Compound, System, Theory, Remark, Isotropic hyperfine coupling constant of ¹⁷⁷Hf [MHz], Dipolar ¹⁷⁷Hf hyperfine coupling constant T (A∥ = a_iso + 2T) [MHz]
m-HfO₂, "W–Zr defect pair (W(Hf)–Zr(Hf)), charge 0, spin 1, about C1 symmetry, nucleus: Hf with 7 O at 2.04 to 2.25 Å, 3.42 Å from the atom with the most spin", DD-PBE0 on HSE06 geometries, hardly checked against measurements for such a metal; the isotropic part lacks core polarization, 8.60, 0.28